Formula, Space group, Case, Method, Remark, Surface energy [J m⁻²]
hexagonal ZnSc4N3, P63/mmc, (10-12)-oriented surface, r²SCAN, -, 1.60
trigonal Ti7Ge2N10, P-3m1, (0001)-oriented surface, r²SCAN, -, 0.06
Sc4SbTe3, Pm-3m, (100) surface, r²SCAN, -, 0.39
tetragonal TlGaGeSiO6, I41/a, (101)-oriented surface, r²SCAN, perhaps lowered by a distortion, 0.98